[GGA-PBEsol] Zr2Fe3Ga (#194), biaxial ε_∥ = +2.4%, (10-10) plane: lattice constant c = 8.248 Å, density = 7.899 g/cm³, mean distance to the nearest neighbour = 2.566 Å, shortest distance from Fe to its first shell of neighbours = 2.378 Å, longest distance from Fe to its first shell of neighbours = 2.965 Å, strain normal to the (10-10) plane = -1.563 %
[optB86b-vdW] α-wolfram: elastic constant C44 = 141.9 GPa, Poisson's ratio (Hill average) = 0.297, longitudinal speed of sound in a polycrystal = 5.210 km/s, transverse speed of sound in a polycrystal = 2.799 km/s, elastic Debye temperature = 370.6 K [experiment: C44 = 151 GPa (bcc, single crystal, 298 K), Poisson's ratio = 0.28 (bcc), longitudinal speed of sound = 5410 m/s (polycrystal, drawn), transverse speed of sound = 2887 m/s, or 2.887 km/s (293 K, annealed), Debye temperature = 400 K (low-temperature value)]
[GGA-PBEsol] PdCoGeSi (P4mm): volume = 13.2 Å³/atom
[GLLB-SC] CdGe2I6 (P-3m1): electron effective mass = 0.68 m_e
[GGA-PBE] In3AlB2P6 (#8) (remark: doubtful): electron effective mass = 0.35 m_e
[SevenNet-l3i5+D3(BJ) (machine-learned potential)] ZnTlGaO4 (R3m): bulk modulus = 148 GPa
[HSEsol] cubic strontium difluoride (#225), (110) plane strained biaxially by +1%, remaining dimensions unchanged: calculated band gap = 8.87 eV
[LDA] normal spinel magnesium orthostannate: calculated smallest direct gap = 1.977 eV
[rVV10] SnMoS2Se2 (#156): density of states within about 0.2 eV of the Fermi level = 0.284 states/eV per atom
[WC] Ba2SrTeO6 (R-3) (remark: doubtful: it includes the strain energy of another functional's geometry): formation energy = -2.42 eV/atom
[GGA-PBEsol] BaFe2TiO6 (#123), in the BaFe2ZrO6 lattice (remark: doubtful): magnetic moment = 0.50 μB/atom
[GGA-PBEsol] Ti2TaNbCo8 (#160), +4.5% strain applied along the [11-20] axis: uniaxial stress, positive in tension = 13.61 GPa
[PET-OMat-S (machine-learned potential)] GaInAsSb (R3m): formation energy = -0.12 eV/atom
[r²SCAN] AgLiCuS2 (#119), under 4 GPa pressure: density of states within about 0.2 eV of the Fermi level = 0.533 states/eV per atom
[GGA-PBE] NaY2Zn8In (#25), +1.6% strain applied along the [001] axis: density of states within about 0.4 eV of the Fermi level = 0.481 states/eV per atom, energy relative to the unstrained cell = 1.180 meV/atom, uniaxial stress, positive in tension = 1.234 GPa
[GFN1-xTB (tight binding)] PdNi3Si4 (#6) (remark: doubtful: it relaxed to a cell whose proportions differ from the given one's by over 8%): shear modulus (Hill average) = 26.72 GPa, Young's modulus (Hill average) = 73.66 GPa, Poisson's ratio (Hill average) = 0.378, longitudinal speed of sound in a polycrystal = 4.892 km/s, transverse speed of sound in a polycrystal = 2.164 km/s, elastic Debye temperature = 299.1 K